Calculated properties

| compound | space group | system | functional | remark | result |
|---|---|---|---|---|---|
| M-phase (P21/c) HfO2 (-111) film with 6 layers of metal ions and vacuum on both sides | - | bare, doped with 1 Ta for Hf and 1 N for O per 44 Å² cell, dopants in the outermost cation layer | LDA on r2SCAN+rVV10 geometries | not checked against measurements | solution energy (taking up monoclinic TaON and giving off monoclinic HfO2) 0.109 eV per Ta; vacuum-level offset of the doped film minus that of the undoped film (dopant-side face relative to the opposite face) -0.25 eV |
| CCCH2O_ads on copper (111) | - | - | rev-vdW-DF2 | this method missed its lab check | energy of formation from CH4(g), H2O(g) and H2(g) 5.50 eV |
| reaction Ru(Me-amd)2(CO)2* + O* → Ru(Me-amd)(CO)2* + CH3NC(CH3)(O)NCH3* on Ru(10-15) | - | Me-amd: N,N'-dimethylacetamidinate | optB88-vdW//rev-vdW-DF2 | the same calculation in rev-vdW-DF2 missed its lab check; a much lower path may exist; only an estimate, as no saddle converged; further bonds break past the saddle | activation energy relative to the separately adsorbed reactants 2.51 eV |
| monoclinic hafnium dioxide | - | Ir substitutional on Hf, overall spin moment 1 μB when the defect charge is -4, 0 μB when it is -5, metastable arrangement when it is -4 | DD-r2SCAN | it has rearranged away from the named sites; one charge is never the lowest (negative U); an unsure charge correction | (5−/4−) defect level above the top of the valence band 5.02 eV; (5−/4−) defect level below the bottom of the conduction band 1.56 eV |
| InGaZnO4 (indium gallium zinc oxide) | #10 | Os substitutional on Ga, ordered-cation model, N↑ − N↓ equivalent to 2 μB at q = +1 and 3 μB at q = 0 | HSE06 | - | mass-weighted atomic displacement between the relaxed +1 and 0 charge states 2.75 amu^½ Å; maximum atomic displacement between charge states +1 and 0 0.18 Å |
| Al(C2H5)3Cl* → Al(C2H5)2Cl* + C2H5* on Al-terminated Al3Ta(110) | - | - | harmonic transition-state theory on r2SCAN+rVV10//rev-vdW-DF2 | the same calculation in rev-vdW-DF2 missed its lab check on barriers; only an estimate, as no saddle converged | log10 of the forward rate constant in s⁻¹ at 200 °C 7.4; log10 of the forward rate constant in s⁻¹ at 300 °C 8.4; log10 of the forward rate constant in s⁻¹ at 400 °C 9.1; lg(k_rev/s⁻¹) at 300 °C, site-normalised, unit coverages 2.7 |
| β-trisilicon tetranitride | - | K substitutional on Si | DD-RSH-CAM | a further charge may be stable | highest thermodynamically stable charge state -1 e; lowest thermodynamically stable charge state -3 e |
| 2H-phase WS2 (P63/mmc) with 2.08% Cl-for-S substitution (dopant concentration 7.7×10²⁰ cm⁻³) | - | layered bulk, ordered array of neutral dopants, undoped r2SCAN+rVV10 cell | r2SCAN on r2SCAN+rVV10 geometries | not checked against measurements | Δ_SOC(EF − EC) for the undoped host with rigid bands at the same electron concentration n -0.007 eV |
| gaseous tricarbonyl(2,3-dimethylbutadiene)ruthenium (Ru(dmbd)(CO)3) | - | Ru atom (bonded to 7 C), molecule in vacuo | PBEsol ΔSCF on r2SCAN+rVV10 geometries | its lab check passed, but lacked some of these elements; less sure for a transition metal in a compound | core-level Ru 3d5/2 binding-energy shift (relative to Ru bonded to 10 C in gaseous RuCp2) 1.50 eV |
| gas-phase dissociative electron attachment e⁻ + Fe(chd)(CO)2 → Fe(CO)2⁻ + chd | - | chd: 1,3-cyclohexadiene | ωB97M-V//ωB97X-D3(BJ) | not checked against measurements; the double hybrid and the other functionals disagree; a ground state's spin is unsure; spin-contaminated | reaction threshold energy from thermochemistry at 0 K 0.87 eV |
| the gas-phase dissociation Zn(SiCl3)Cl → ZnCl + SiCl3 | - | - | r2SCAN-D4//ωB97X-D3(BJ) | not checked against measurements | bond dissociation energy D_0 2.88 eV |
| aqueous cleavage of the Hf-O bond of Hf(OH)3-OY(OH)2(H2O) (a cluster model of doped or mixed HfO2) by acid hydrolysis with H3O⁺ | - | hydrolytic pathway, 1 M etchant, 3 added explicit waters | ωB97M-V/SMD//B3LYP-D4 | this method missed its lab check; a structure keeps a stray imaginary mode; includes the metal's uptake of water; the metal may hold too few waters; forms with a further bridge, which can be much lower, were left out | electronic energy of the product complex relative to the isolated reactants -191.4 kJ mol⁻¹ |